Computed values

r2SCAN+U run on FeLi8O6 (P-1, triclinic) finished: distance to the next valence band of its spin = 0.05 eV
r2SCAN+U run on Cr3CoNa3O8 (R-3m, rhombohedral) finished: distance to the next valence band of its spin = 0.05 eV